First-principles data

We ran r2SCAN-D4/SMD//B3LYP-D4 on aqueous silicon–hydrogen bond oxidation in the Si(SiH₃)₂F–H cluster model of Si with peracetic acid as the oxidizing agent (stepwise oxidation mechanism, 3 additional explicit waters, etchant concentration 1 mol/L) (remark: this method missed its lab check) and found that its ΔG of the reactant complex vs. separated reactants (25 °C) is 24.9 kJ mol⁻¹, its Gibbs activation energy ΔG‡ of TS1 measured from the separate reactants (2 H transfers with formation of the Si-O bond, 25 °C) is 31.0 kJ mol⁻¹, its Gibbs free energy change for forming the intermediate adduct from the separated reactants at 25 °C is 33.4 kJ mol⁻¹, its second transition-state free energy at 25 °C for oxygen–hydrogen bond formation with hydrogen transfer and cleavage of the Si–H and O–O bonds, referenced to infinitely separated reactants is 40.8 kJ mol⁻¹ and its relative Gibbs energy of the post-reaction complex (25 °C, separated reactants as zero) is -415.8 kJ mol⁻¹.

We ran r2SCAN-D4/SMD//B3LYP-D4 on the aqueous cleavage of the Si-H bond of Si-H on the dimer of a nine-atom cage cut from Si(100) and capped with H (a cluster model of silicon) by water (associative reaction in pure water with 3 more waters included explicitly) (remark: this method missed its lab check) and found that its ΔG of the reactant complex vs. separated reactants (25 °C) is 21.0 kJ mol⁻¹, its Gibbs free energy change for forming the intermediate adduct from the separated reactants at 25 °C is 104.2 kJ mol⁻¹, its free-energy change at 25 °C on going from the separated reactants to the second transition state (in which Si–H breaks and 2 H transfers occur) is 114.9 kJ mol⁻¹ and its relative Gibbs energy of the post-reaction complex (25 °C, separated reactants as zero) is -25.1 kJ mol⁻¹.

When the aqueous cleavage of the Si-O bond of Si(OH)2F-OSiH3 (a cluster model of SiO2) by water (helped by acetic acid) (3 further explicit waters, etchant at 1 mol/L, associative path) is calculated with ωB97M-V/SMD//B3LYP-D4 (remark: this method missed its lab check), the ΔG of the reactant complex vs. separated reactants (25 °C) is 9.9 kJ mol⁻¹, the free energy of the Si–O bond-forming transition state TS1 relative to the isolated reactants at 25 °C is 36.0 kJ mol⁻¹, the ΔG(INT1, adduct) at 25 °C relative to separated reactants is 32.9 kJ mol⁻¹, the G_rel of the 2nd TS (2 H transfers, T = 25 °C, zero at isolated reactants) is 52.0 kJ mol⁻¹, the second-intermediate free energy referenced to the free reactants (adduct, 25 °C) is 50.8 kJ mol⁻¹ and the G(INT3, adduct) − G(separated reactants) at 25 °C is 51.8 kJ mol⁻¹.

We ran DLPNO-CCSD(T)/CBS//B3LYP-D4 plus ωB97M-V/SMD solvation on the aqueous cleavage of the Si-H bond of Si(SiH3)3-H (a cluster model of silicon) by HO2⁻ (keeping its O-O bond) (plus 3 explicit H2O, etchant conc. 1 M, proceeding associatively) (remark: this method missed its lab check) and found that its ΔG of the reactant complex vs. separated reactants (25 °C) is 28.4 kJ mol⁻¹, its free energy of the Si–O bond-forming transition state TS1 relative to the isolated reactants at 25 °C is 41.7 kJ mol⁻¹, its Gibbs free energy change for forming the intermediate adduct from the separated reactants at 25 °C is 30.0 kJ mol⁻¹, its free energy of the second transition state (Si–H bond breaking and hydrogen transfer) with respect to the isolated reactants at 25 °C is 89.2 kJ mol⁻¹ and its relative Gibbs energy of the post-reaction complex (25 °C, separated reactants as zero) is -24.2 kJ mol⁻¹.

When the aqueous cleavage of the Si-O bond of Si(OSi(OH)3)2F-OSi(OH)3 (a cluster model of SiO2) by acid hydrolysis with H3O⁺ (plus 3 explicit H2O, etchant conc. 1 M, proceeding associatively) is calculated with ωB97M-V/C-PCM//B3LYP-D4 (remark: this method missed its lab check; probably too high, as the hydronium must stay beside the bond), the ΔG of the reactant complex vs. separated reactants (25 °C) is 30.5 kJ mol⁻¹, the free energy of the Si–O bond-forming transition state TS1 relative to the isolated reactants at 25 °C is 79.8 kJ mol⁻¹, the ΔG(INT1, adduct) at 25 °C relative to separated reactants is 82.0 kJ mol⁻¹, the second-intermediate free energy referenced to the free reactants (adduct, 25 °C) is 92.1 kJ mol⁻¹ and the relative Gibbs energy of the post-reaction complex (25 °C, separated reactants as zero) is 61.5 kJ mol⁻¹.

When Si–H bond scission by OH⁻(aq) in the SiGe model cluster Si(GeH₃)₂F–H (plus 3 explicit H2O, etchant conc. 1 M, proceeding associatively) is calculated with LC-ωPBE-D3(BJ)/SMD//B3LYP-D4 (remark: this method missed its lab check), the ΔG of the reactant complex vs. separated reactants (25 °C) is 41.6 kJ mol⁻¹, the Gibbs free energy change for forming the intermediate adduct from the separated reactants at 25 °C is -15.6 kJ mol⁻¹, the free-energy change at 25 °C on going from the separated reactants to the second transition state (in which Si–H breaks and 2 H transfers occur) is 40.8 kJ mol⁻¹ and the relative Gibbs energy of the post-reaction complex (25 °C, separated reactants as zero) is -87.5 kJ mol⁻¹.

When HCl-induced Sn–N bond rupture in the oxidized tin nitride surface model Sn(OH)₃-NHSn(OH)₃ under aqueous conditions (3 more waters included explicitly, 1 mol dm⁻³ etchant with its components already associated, metal first takes up the new ligand) is calculated with ωB97M-V/C-PCM//B3LYP-D4 (remark: this method missed its lab check; includes the metal's uptake of water; the metal may hold too few waters; forms with a further bridge, which can be much lower, were left out), the ΔG of the reactant complex vs. separated reactants (25 °C) is -115.8 kJ mol⁻¹, the free energy of the Sn–Cl bond-forming transition state TS1 relative to the isolated reactants at 25 °C is -105.3 kJ mol⁻¹, the relative free energy of the pre-cleavage intermediate carrying a new non-aqua ligand on the metal (25 °C, sum of isolated reactants set to zero) is -141.0 kJ mol⁻¹, the ΔG(isolated reactants → transition state 2) for cleavage of the Sn–N bond at 25 °C is -87.4 kJ mol⁻¹ and the relative Gibbs energy of the post-reaction complex (25 °C, separated reactants as zero) is -136.1 kJ mol⁻¹.

We ran ωB97M-V/C-PCM//B3LYP-D4 on the aqueous cleavage of the Si-O bond of SiF3-OSiH3 (a cluster model of SiO2) by NH3 (3 further explicit waters, etchant at 1 mol/L, associative path) (remark: this method missed its lab check) and found that its ΔG of the reactant complex vs. separated reactants (25 °C) is 30.5 kJ mol⁻¹, its ΔG(INT1, adduct) at 25 °C relative to separated reactants is 12.1 kJ mol⁻¹, its ΔG(separated reactants → transition state 2) for forming the Si–N bond at 25 °C is 37.2 kJ mol⁻¹, its second-intermediate free energy referenced to the free reactants (adduct, 25 °C) is -7.5 kJ mol⁻¹, its free energy of the third transition state (2 hydrogen transfers) relative to the isolated reactants at 25 °C is 21.4 kJ mol⁻¹ and its G(INT3, adduct) − G(separated reactants) at 25 °C is 11.3 kJ mol⁻¹.